Within r²SCAN, tetragonal Ti2Fe2Rh2InGa (#115) is found to have a wavelength of the reflectance dip of 590 nm and a reflectivity at the dip wavelength of 47 %.
Within r²SCAN, Rb3LiTl2F9 (P-3m1) is found to have a wavelength of the reflectance dip of 480 nm and a reflectivity at the dip wavelength of 2 %.
Within r²SCAN, La3Pt2In3 (P-62m) is found to have a wavelength of the reflectance dip of 430 nm and a reflectivity at the dip wavelength of 40 %.
hexagonal NdCuAl (#189) was studied in r²SCAN, where its wavelength of the reflectance dip equals 400 nm and its reflectivity at the dip wavelength equals 48 %.
monoclinic IrAg2Ga8 (#12) was studied in r²SCAN, where its wavelength of the reflectance dip equals 690 nm and its reflectivity at the dip wavelength equals 63 %.
tetragonal Ba2Cu4BiSb3 (#115) was studied in r²SCAN, where its wavelength of the reflectance dip equals 690 nm and its reflectivity at the dip wavelength equals 33 %.
Within r²SCAN, hexagonal Mg6RhBi2 (#189) is found to have a wavelength of the reflectance dip of 460 nm and a reflectivity at the dip wavelength of 44 %.
Within r²SCAN, tetragonal Sr2Au3ZnGe4 (#115) is found to have a wavelength of the reflectance dip of 580 nm and a reflectivity at the dip wavelength of 43 %.
tetragonal Tm2Os3Ga10 (#127) was studied in r²SCAN, where its wavelength of the reflectance dip equals 650 nm and its reflectivity at the dip wavelength equals 45 %.
Within r²SCAN, orthorhombic La2Cu3Au (#69) is found to have a wavelength of the reflectance dip of 500 nm and a reflectivity at the dip wavelength of 38 %.
Within r²SCAN, La2Pt2Ag (P4/mbm) is found to have a wavelength of the reflectance dip of 530 nm and a reflectivity at the dip wavelength of 39 %.
Within r²SCAN, orthorhombic MgAu6Zn5 (#65) is found to have a wavelength of the reflectance dip of 610 nm and a reflectivity at the dip wavelength of 69 %.